Computed values

Zn2CdHgAs8 (C222); r²SCAN (remark: doubtful: the gap is so narrow that the bands may be inverted); hole mass (harmonic mean over directions) 0.656 m_e
PtCuAl (P-3m1); PBEsol; density of states within about 0.2 eV of the Fermi level 0.309 states/eV per atom; elastic constant C11 272.8 GPa; elastic constant C12 159.0 GPa; elastic constant C13 103.4 GPa; elastic constant C33 297.2 GPa; elastic constant C44 29.85 GPa